DFT results

compound & system & functional & remark & result \\
\hline
SiO$_{2}$(101) (α-cristobalite, 4.9 single silanols/nm²) & band of the symmetric C-H stretch of CH2 bonded to C and O (3 modes per cell) at the reacting site after the step O-H* + Hf(OEt)4 → O-Hf(OEt)3* + EtOH, lateral cell size 1.6 nm² & GGA-PBEsol & not checked against measurements; the product may have lower forms; rough, from few k-points & sum of the two in-plane components of the infrared intensity per cell 49 km/mol \\
hydroxylated α-Al$_{2}$O$_{3}$(0001) slab bearing 15.3 bridging OH per square nanometer of surface & band of the symmetric C-H stretch of CH2 bonded to C and Zn (one mode per cell) at the reacting site after the step O-SiMe3* + ZnEt2 → O-ZnEt* + SiMe3Et (earlier: SiMe3(NMe2) binds at O-H and loses NMe2 as HNMe2), lateral cell size 1.4 nm² & r2SCAN+rVV10 & not checked against measurements; the product may have lower forms & per-cell infrared absorption intensity for light polarized normal to the surface 7.5 km/mol \\
hydrogen-terminated silicon (100)-(2×1) with one hydrogen atom at each end of every dimer & band of the symmetric C-H stretch of CH3 bonded to N (3 modes per cell) at the reacting site after the step Si-H* + Hf(NEtMe)4 → Si-Hf(NEtMe)3* + HNEtMe, lateral cell size 1.2 nm² & rev-vdW-DF2 & not checked against measurements; the product may have lower forms & per-cell infrared absorption intensity for light polarized normal to the surface 11 km/mol \\
a-InGaZnO$_{4}$ (6.9 OH/nm²) & band of the Ga-O stretch of O bonded to Ga and Mo (mixed with the Mo-O stretch of O bonded to Ga and Mo; one mode per cell) at the reacting site after the step O-H* + MoO2Cl2 → O-MoO2Cl* + HCl, lateral cell size 1.2 nm² & GGA-PBEsol & not checked against measurements; one small patch, and a learned potential made the glass; the product may have lower forms; less sure, as it couples to atoms that were held; rough, from few k-points & sum of the two in-plane components of the infrared intensity per cell 5.3 km/mol \\
β-Si$_{3}$N$_{4}$(0001) with 6.0 NH$_{2}$/nm² and 6.0 NH/nm² & band of the N-H stretch of hydrogen-bonded NH bonded to two Si (one mode per cell) at the reacting site after the step Ru(dmbd)(CO)3 → Ru(dmbd)(CO)2* + CO (dmbd = 2,3-dimethylbutadiene), lateral cell size 1.5 nm² & GGA-PBEsol & not checked against measurements; the product may have lower forms & per-cell infrared absorption intensity for light polarized normal to the surface 8.6 km/mol \\
clean Mo(110) surface & band of the symmetric C-H stretch of CH3 bonded to N (one mode per cell) at the reacting site after the step NMe2* → NMe* + CH3* (earlier: NMe2 is adsorbed alone), lateral cell size 1.1 nm² & GGA-PBEsol & not checked against measurements; the product may have lower forms & per-cell infrared absorption intensity for light polarized normal to the surface 20 km/mol \\
bare Ru(0001) & band of the antisymmetric C-H stretch of CH3 bonded to Ru and Si (2 modes per cell) at the reacting site before the step SiMe3* → SiMe2* + Me* (earlier: SiMe3(NMe2) dissociates at its bond to NMe2), 1.0 nm² cell & rev-vdW-DF2 & not checked against measurements & per-cell infrared absorption intensity for light polarized normal to the surface 0.0 km/mol \\
bare AlN(10$\bar{1}$0) & band of the symmetric N-C stretch of CH3 bonded to N (the higher in wavenumber of 2 such; 3 modes per cell) at the reacting site after the step Hf(NMe2)4 → Hf(NMe2)3* + NMe2*, lateral cell size 0.9 nm² & HSE06-D3(BJ) & not checked against measurements; this method's intensities are noisy here, and weak ones by twofold or more; the product may have lower forms & per-cell infrared absorption intensity for light polarized normal to the surface 42 km/mol \\
a-HfO$_{2}$ (6.7 OH/nm²) & band of the bend of OH bonded to two Hf (mixed with the antisymmetric Hf-O stretch of OH bonded to two Hf; the 5th highest in wavenumber of 6 such; 3 modes per cell) at the reacting site before the step O-H* + O-HfCl3* → (O)2HfCl2* + HCl (earlier: HfCl4 binds at O-H and loses Cl as HCl), lateral cell size 1.2 nm² & rev-vdW-DF2 & not checked against measurements; one small patch, and a learned potential made the glass & per-cell infrared absorption intensity for light polarized normal to the surface 62 km/mol \\
clean Al(111) surface & band of the Al-C stretch of CH3 bonded to Al (one mode per cell) at the reacting site after the step SiMe3* → SiMe2* + Me* (earlier: SiMe3(NMe2) dissociates at its bond to NMe2), lateral cell size 1.1 nm² & r2SCAN+rVV10 & not checked against measurements; the product may have lower forms & per-cell infrared absorption intensity for light polarized normal to the surface 3.3 km/mol \\
Ge(100)-(2×1):H,SH (one of each per dimer, SH at the same end of every dimer in a row) & band of the antisymmetric Hf-Cl stretch of Cl bonded to Hf (one mode per cell) at the reacting site after the step S-H* + HfCl4 → S-HfCl3* + HCl, lateral cell size 1.3 nm² & r2SCAN+rVV10 & not checked against measurements; the product may have lower forms & per-cell infrared absorption intensity for light polarized normal to the surface 2.1 km/mol \\